| Formula | Symmetry | Case | Method | Remark | Result | lab value |
|---|---|---|---|---|---|---|
| ordered Mg0.2Zn0.8O | R3m | at 20 GPa | PBE | - | atomic volume 11 Å³ per atom | - |
| MgGeN2 | P-6m2 | - | PBE+D3(BJ) | doubtful | density of states N(E) averaged over approximately EF ± 0.2 eV 0.090 states/eV per atom | - |
| Al3Mn | Pm-3m | - | r²SCAN | doubtful | atomic volume 15 Å³ per atom | - |
| ordered Ga0.5Al0.5Sb | Cm | - | PBEsol | - | lattice constant a 14.40 Å; lattice constant b 4.345 Å; c 15.04 Å; volumetric mass density 4.878 g cm⁻³; mean nearest-neighbour distance 2.653 Å; ∠(a, c) of the conventional cell 100.1 ° | - |
| chalcopyrite CuGaTe2 | I-42d | - | PBE0 | - | calculated band gap 1.9 eV | band gap = 1.24 eV (300 K, p-type) |
| TlGaSeTe | P4mm | at 8 GPa | PBEsol | - | lattice constant a 3.382 Å; c 7.524 Å; volumetric mass density 9.274 g cm⁻³; mean nearest-neighbour distance 2.919 Å; shortest center-to-vertex distance in the Se coordination polyhedron 2.723 Å; d_max from Se to its first coordination shell 2.723 Å | - |
| MgRu6As2P2 | Amm2 | - | PET-MAD-S 1.6 (machine-learned potential) | - | formation enthalpy -0.4 eV per atom | - |
| K4Ag2AsBi | Amm2 | +3% biaxial strain in the (001) plane | PBEsol | - | ΔE vs. the undeformed cell 4.758 meV per atom; mean in-plane stress σ∥ (positive = tensile) 0.760 GPa | - |